DFT results

When CaIrGaAl (001) (C2/m) (14.2-Å-thick slab) is calculated with DFT (PBEsol), the DOS within ~0.2 eV of E$_{F}$ is 0.501 states/eV per atom.
We ran N12-SX on ScInAl (11-20) (P-6m2) (11.6-Å-thick slab) and found that its DOS within ~0.2 eV of E$_{F}$ is 0.361 states/eV per atom.
When DyAl (110) (Pm-3m) (5.0-Å-thick slab) is calculated with DFT (r2SCAN), the DOS within ~0.2 eV of E$_{F}$ is 2.019 states/eV per atom, the electron spin polarization in an energy window around E$_{F}$ is -68.86 % and the largest local magnetic moment (spin contribution) is 4.743 μ_B.
We ran rev-vdW-DF2 on Ti$_{2}$VGe$_{2}$ (P4/mbm) and found that its DOS within ~0.2 eV of E$_{F}$ is 0.597 states/eV per atom.
When Pd$_{8}$AgTe$_{2}$ (110) (C2/m) (7.8-Å-thick slab) is calculated with hybrid DFT (HSE06), the DOS within ~0.2 eV of E$_{F}$ is 0.353 states/eV per atom.
When TaNbWRu (110) (F-43m) (9.0-Å-thick slab) is calculated with hybrid DFT (HSE06), the DOS within ~0.2 eV of E$_{F}$ is 0.584 states/eV per atom.
We ran vdW-DF-C09 on the (100) surface of Au2Ag (Pnma) (8.7 Å film) (remark: doubtful) and found that its DOS within ~0.2 eV of E$_{F}$ is 0.293 states/eV per atom.
When CaAuIn (100) (Pnma) (7.3-Å-thick slab) is calculated with DFT (PBEsol), the DOS within ~0.2 eV of E$_{F}$ is 0.610 states/eV per atom.